TiSi2 in Cmcm, No. 63, C49-type, a < c < b, sheared along [001] on (010), with the other five stress components relaxed / RPBE (remark: the same calculation in r2SCAN missed its lab check) / theoretical shear strength at the first true-stress peak: 14.4 GPa
TiTaN2 in I4_1/amd, No. 141, indium hopping between interstitial positions, chemically ordered alloy / r²SCAN (remark: not checked against measurements) / Em along [100]: 1.98 eV / 3D migration barrier: 2.33 eV / solution energy at the highest saddle point, relative to bulk In: 14.13 eV / energy of the true interstitial relative to the lowest-energy configuration, in which it occupies a host site: 0.63 eV / diffusion barrier between interstitial sites, excluding paths that rest on a host atom's site: 1.87 eV
Ti2N in P4_2/mnm, No. 136, bismuth diffusing by the vacancy mechanism, on the Ti sublattice, in a pair with one Ti vacancy / PBEsol on r2SCAN geometries (remark: the same calculation in r2SCAN missed its lab check) / activation energy of diffusion at a fixed vacancy concentration: 0.25 eV
non-crystalline In–Ga–Zn oxide with [In]:[Ga]:[Zn] = 2:3:1, In atom (neighbours O at 2.07, 2.09, 2.19, 2.20 and 2.21 Å; nearest metal Ga at 3.22 Å; 1.98 Å from the defect) at an O vacancy (charge +2; the missing O was bonded to 1 In and 2 Ga; nearest metals Ga at 2.0 Å, In at 2.0 Å, Ga at 3.0 Å, Ga at 3.1 Å and Ga at 3.5 Å) / HSE06 on r2SCAN geometries (remark: such values missed their lab check, which had only other elements; a learned potential made the glass) / ¹¹⁵In C_Q: 190 MHz / EFG asymmetry parameter η: 0.75
CN* on CsCl-structured RuSi(110), Ru/Si-terminated, precovered with 14.4 Si nm⁻², surface cell area 0.97 nm² / RPBE//rev-vdW-DF2 (remark: the same calculation in rev-vdW-DF2 missed its lab check on clean surfaces; the surface itself rearranges; an adsorbed state may be short-lived) / formation energy relative to CH4(g), NH3(g) and H2(g): 2.80 eV / shift in adsorption energy vs. the clean surface (positive if weaker): -0.30 eV
phosphorus vacancy near the heterointerface of pseudomorphic In0.5Ga0.5P grown on GaAs(001), 0.7 Å from interface 1 on the In0.5Ga0.5P side, at a site with 3 Ga and 1 In nearest neighbours / TASK (remark: one site in one model; a metastable level in HSE06; not converged with the cell's size; the same calculation in HSE06 missed its lab check) / energy of the -1/-2 transition level relative to the valence-band edge of GaAs: 1.21 eV
sixfold-coordinated site on GaF3(01-12), reaction Ga* + 3 F* + 3 Sn(acac)2(g) → Ga vacancy + Ga(acac)3(g) + 3 SnF(acac)(g) at a top Ga atom (originally bonded to 6 F), 2.01 nm² surface cell / r2SCAN+rVV10 (remark: this method missed its lab check on which materials etch) / net reaction energy per atom removed: 2.70 eV
WC in P-6m2, No. 187, zirconium diffusing by the vacancy mechanism, on the W sublattice, in a pair with one W vacancy / r²SCAN / net atomic charge of Zr from Bader analysis, lowest-energy state: 1.87 e / magnetic moment of Zr in the lowest-energy state: 0 μB / relaxation volume in the lowest-energy state: 2.7 Å^3 / shortest Zr-C distance in the lowest-energy state: 2.23 Å / shortest Zr-W distance in the lowest-energy state: 2.84 Å
fluorinated α-Al2O3(0001) with 15.3 F/nm², ligand transfer F* + GaCl3 → Cl* + GaFCl2, which hands Cl to a top Al atom (originally bonded to 3 O and 3 F), 1.37 nm² surface cell / r2SCAN+rVV10 (remark: this method missed its lab check on barriers; a surface atom is also pulled from its site; the product has a lower form) / largest cumulative energy rise from any state to a later one on the reaction and desorption pathway: 3.60 eV
the reaction Al(CH3)2Cl* → Al(CH3)Cl* + CH3* on Al/Sc-terminated Al3Sc(111) precovered with 5.2 I per nm², 1.16 nm² cell / harmonic transition-state theory on r2SCAN+rVV10//rev-vdW-DF2 (remark: the same calculation in rev-vdW-DF2 missed its lab check on clean surfaces' barriers; the layer rearranges into a higher form than its reference, and a lower one may exist; any barrier to entering the layer is left out; may be too fast, as any rise to the separated fragments isn't counted) / decadic logarithm of the reactive sticking coefficient at 300 °C in the absence of blocking by the layer: -5.5
bare germanium (001) wafer surface, 2×1 reconstructed, neutral Pb atom on Ge's site, 1.28 nm² surface cell / r2SCAN+rVV10 (remark: this method missed its lab check) / energy of the atom in the outermost layer relative to the ninth layer: -1.22 eV / ΔE_seg (L9 → L2), <0 favourable: -0.46 eV / E(layer 3, between dimer rows) − E(layer 9): -0.32 eV / fourth-layer segregation energy between the dimer rows, referenced to the ninth layer, negative if favourable: -0.21 eV / sixth-layer segregation energy, referenced to the ninth layer, negative if favourable: -0.04 eV
SiCl4(ads) on NbSi2(10-12) (Si-term., 3.9 CH3O/nm² preadsorbed), surface cell area 1.53 nm² / rev-vdW-DF2 (remark: this method missed its lab check on clean surfaces) / energy of adsorption (negative = exothermic): -0.40 eV / shift in adsorption energy vs. the clean surface (positive if weaker): 0.01 eV
Si-doped α-Ga2O3 (R-3c) with 6.25% of the Ga sites substituted (2.6×10²¹ cm⁻³), non-SOC calculation, ordered array of neutral impurities, host at its undoped r2SCAN lattice constants / TASK on r2SCAN geometries (remark: not checked against measurements) / doped-to-undoped band velocity ratio at the Fermi surface, corrected for supercell band folding: 0.98 / spectral weight of the unfolded band at the Fermi surface: 96 % / proportion of the band's wavefunction weight on Si sites at E = EF: 1.2 % / projection of the pristine host band onto the atom the dopant replaces, at the Fermi surface: 3.3 %
tetragonal ZrO2 (P42/nmc) whose cation sites are 12.5% Y and 6.25% Si and whose O sites are 3.12% vacant for charge compensation, relaxed lattice parameters and positions (zero stress), one Zr26Y4Si2O62 SQS, no configurational averaging / HSE06 (remark: not checked against measurements; the tetragonal cell is distorted, and is tetragonal only on average) / shortest pseudocubic lattice parameter: 5.134 Å / intermediate pseudocubic lattice parameter: 5.137 Å / max(apc, bpc, cpc): 5.147 Å
Mo(CO)3(PH3)(g) dissociating to Mo(CO)2(PH3)(g) and CO(g) / CCSD(T)//ωB97X-D3(BJ) (remark: not checked against measurements) / bond dissociation energy at 0 K: 1.86 eV
anatase-type TiO2 doped with 1 Ti-site Bi and 1 O-site F per 16 formula units, lowest-energy arrangement found, σ = 0, space group Pm, anatase reference axes with a ≤ b, monodomain at 0 K, constant strain / PBEsol (remark: the same calculation in r2SCAN+rVV10 missed its lab check; functionals give different space groups; the cell is polar, so this may be a frozen ferroelectric's response) / large-signal permittivity along a over ±1 MV/cm: 59.8 / ΔPa at E = 1 MV/cm (stiffer polarity): 5.14 μC/cm² / energy storage density at 1 MV/cm along the a axis, in the stiffer sense: 2.53 J/cm³ / a-axis polarisation induced by a field of 1 MV/cm in the more polarisable sense: 5.27 μC/cm² / stored energy density at 1 MV/cm along a (softer field polarity): 2.62 J/cm³
reaction C2H4* → 2 CH2* on Si-terminated PtSi(011) (axes b < a < c) precovered with 15.8 Si per nm², surface cell area 1.58 nm² / harmonic transition-state theory on rev-vdW-DF2 (remark: this method missed its lab check on clean surfaces' barriers; the barrier may be too high, as the path starts above the reactants' lowest state; the surface itself rearranges; the search may have missed a lower arrangement of the layer) / log10 of the reverse rate constant in s⁻¹ at 300 °C, per site at unit coverages: -6.7 / log10 γ at 300 °C, γ = reaction probability per gas-surface collision: -8.8
wurtzite GaN in P63mc, Fe on Ga's site next to P on N's site, charge 0, spin 5/2, about C3v symmetry, nucleus: Ga with 4 N at 1.94 to 1.96 Å, 4.8 Å from the atom with the most spin / HSE06 (remark: the isotropic part lacks core polarization) / ⁶⁹Ga A-tensor eigenvalue of least magnitude: 1.98 MHz / intermediate-magnitude principal value of the ⁶⁹Ga hyperfine tensor: 1.98 MHz / gallium-69 hyperfine parameter along the principal axis of strongest coupling: 3.31 MHz
gas-phase reaction CuI + (CH3)2NNH2 → Cu(CH3N(CH3)NH) + HI / PBE0-D3(BJ)//ωB97X-D3(BJ) (remark: the same calculation in ωB97M-V missed its lab check on transition metals' reaction enthalpies) / molar reaction enthalpy ΔrH at T = 298 K: 152.6 kJ/mol
Mg3CdTe4 in P-43m, No. 215, niobium-on-cadmium substitution (Nb_Cd), chemically ordered alloy / r2SCAN+rVV10 with HSE06 band edges / ZPL for capture of a valence-band hole (initial charge state 0): 1.95 eV / E_rel (h⁺ capture at q = 0): 0.31 eV / average vibrational quantum for hole capture by a center of charge 0: 22 meV / lower bound on the Huang–Rhys factor S for hole capture in charge state 0: 14.1 / classical energy barrier for hole capture by multiphonon emission at charge 0: 2.14 eV / FWHM at 300 K of the luminescence from hole capture by a centre of charge 0: 0.31 eV
reaction Ni(tmeda)* → Ni* + tmeda* on Si-terminated NiSi2(111) precovered with 15.6 Ni per nm², 1.15 nm² cell, tmeda: tetramethylethylenediamine / rev-vdW-DF2 (remark: this method missed its lab check on clean surfaces' barriers; the barrier may be too high, as the path starts above the reactants' lowest state; the saddle has no imaginary mode on a rigid slab; the program warned about an electronic state) / forward activation barrier from the adsorbed reactant: 0.63 eV / reverse activation barrier from the separately adsorbed products: 0.69 eV / TS energy shift, covered minus clean surface, gas-referenced: 0.52 eV
NbAl3 in I4/mmm, No. 139, ruthenium-on-aluminum substitution (Ru_Al), most favorable crystallographically distinct site / optB86b-vdW on r2SCAN geometries (remark: not checked against measurements) / solution energy of Ru relative to bulk Ru and bulk Al: 1.20 eV
amorphous In-Zn oxide (In:Zn = 1:1), Zn atom (bonded to 4 O; 3.69 Å from the defect) at an O vacancy (charge 0; the missing O was bonded to 1 In and 2 Zn; nearest metals In at 1.2 Å, Zn at 1.8 Å, Zn at 1.8 Å, In at 3.4 Å and Zn at 3.5 Å) / HSE06 on r2SCAN geometries (remark: such values missed their lab check; a learned potential made the glass) / ⁶⁷Zn quadrupole coupling constant (C_Q): 17.7 MHz
freestanding (0001)-oriented film of wurtzite GaN (P63mc, 7 cation layers thick), 2×2 lateral cell, 3 adsorbed OH⁻ on the positive polar face and 3 H⁺ on the negative one, 1 Al on Ga sites per 35 Å² in the first cation layer of the positive face / r2SCAN on r2SCAN+rVV10 geometries (remark: not checked against measurements; sensitive to the arrangement of H) / E_vac offset change vs. undoped film (P+ face minus P− face): -0.06 eV
HfSiO4 in I41/amd, F on O's site next to a vacancy of Hf, charge 0, spin 1/2, about C1 symmetry, nucleus: O with 1 Si at 1.69 Å and 1 Hf at 2.39 Å, with the most spin / r2SCAN on HSE06 geometries (remark: this charge is never the stable one; in a test radical the isotropic part was over 25% off the all-electron value) / isotropic hyperfine parameter a for ¹⁷O: -89.0 MHz / anisotropic part b of the ¹⁷O hyperfine interaction (A∥ = a_iso + 2b): -122 MHz
decomposition of SiH4* to SiH3* + H* over silicon-terminated TaSi2(10-12) with preadsorbed tantalum (17.7 atoms/nm²), surface cell area 1.53 nm² / harmonic transition-state theory on optB88-vdW//rev-vdW-DF2 (remark: the same calculation in rev-vdW-DF2 missed its lab check on clean surfaces' barriers; an adsorbed state may be short-lived; it may split as it lands; the layer has a lower arrangement that the search missed) / log10 of the forward rate constant in s⁻¹ at 200 °C: 12.3 / log10 of the forward rate constant in s⁻¹ at 300 °C: 12.4 / log10 of the forward rate constant in s⁻¹ at 400 °C: 12.6
Al8SbAs7 in F-43m, No. 216, interstitial palladium atom (Pd_i), chemically ordered alloy / HSE06 / shortest Pd–As separation, defect charge +1: 2.51 Å / shortest Pd–As separation, defect charge 0: 2.56 Å
regular Sn-O bond near the interface of amorphous SiO2 on rutile SnO2(101), 0.8 Å into the rutile SnO2 from interface 1, total charge 0, reaction: Sn-O + H2 → Sn-H + H-O / HSE06 + transition-state theory with a kT/h prefactor (remark: one path at one site in one model; the bonds that change differ from those named; not checked against measurements) / log₁₀ of the forward reaction rate (s⁻¹) including zero-point energy at 125 °C: 5.9 / log₁₀ of the forward reaction rate (s⁻¹) including zero-point energy at 400 °C: 9.0 / decadic logarithm of the ZPVE-corrected rate constant of the reverse reaction in s⁻¹ at 125 °C: -6.4 / decadic logarithm of the ZPVE-corrected rate constant of the reverse reaction in s⁻¹ at 400 °C: 1.7
t-HfO2, calcium-on-hafnium substitution (Ca_Hf) / DD-RSH-CAM / off-center displacement of Ca (charge state 0): 0.10 Å
non-crystalline In–Ga–Zn oxide with [In]:[Ga]:[Zn] = 4:1:1, O atom (bonded to 1 In, 1 Ga and 1 Zn; to 2 In and 1 Ga without the defect; 4.00 Å from the defect) at an O vacancy with one H 3.6 Å away (charge -1; as H on metal; the missing O was bonded to 2 In, 1 Ga and 1 Zn; the metals nearest to the vacant site are Zn at 1.8 Å, In at 1.8 Å, Zn at 2.5 Å, In at 2.7 Å and In at 3.5 Å) / r²SCAN (remark: such values missed their lab check; a learned potential made the glass; it may ionize in a larger cell; metals trap two of the electrons, and in HSE06 such forms are almost never as stable as charge +1) / electric quadrupole coupling constant C_Q of the O-17 nucleus: 4.93 MHz / EFG asymmetry parameter η: 0.53
H_i in a-In-Sn-Zn-O (In:Sn:Zn = 3:1:2), 145-atom supercell, sample 6 / HSE06 (relaxed in HSE06) + transition-state theory with r2SCAN prefactors (remark: a learned potential made the glass; the activation energy is too high, to judge by measurements on In-Ga-Zn oxides) / log10(D [cm²/s]) (q = +1, T = 100 °C): -16.1 / log10(D [cm²/s]) (q = +1, T = 200 °C): -13.0 / log10(D [cm²/s]) (q = +1, T = 300 °C): -10.9 / log10(D [cm²/s]) (q = +1, T = 400 °C): -9.5
unpassivated clean InAs(110) surface, neutral Be atom on In's site, 1.57 nm² surface cell / r2SCAN+rVV10 (remark: this method missed its lab check; may include the trapping of the dopant's carrier) / E_seg(6→surface), negative = favourable: 0.05 eV / ΔE_seg from layer 6 to layer 2, negative when the atom prefers layer 2: 0.04 eV / segregation energy, 6th atomic layer → 3rd atomic layer (negative = favourable): -0.01 eV / ΔE(6→4), negative when favorable: -0.02 eV